Calculated properties

compound & case & functional & remark & quadrupole coupling C_Q of ¹⁷O [MHz] \\
\hline
InGaZnO$_4$ in the amorphous phase & O atom (bonded to 1 In, 1 Ga and 1 Zn; 2.38 Å from the defect) at interstitial H (charge -1; as a hydroxyl; nearest metals Zn at 2.3 Å, Zn at 2.5 Å, Ga at 2.6 Å, Zn at 2.6 Å and Ga at 2.7 Å) & HSE06 on r²SCAN geometries & such values missed their lab check; a learned potential made the glass; metals trap two of the electrons, and in HSE06 such forms are almost never as stable as charge +1 & 4.34 \\